{"formula": "Cs₂PbSnI₅Br", "sg": "Pmmm, orthorhombic", "xc": "SevenNet-l3i5 (machine-learned potential)", "remark": "doubtful: the cell and its end members may not have kept one structure", "energy of mixing from Cs2PbSnBr6 and Cs2PbSnI6 in the P4/mmm structure [meV/atom]": 12.06}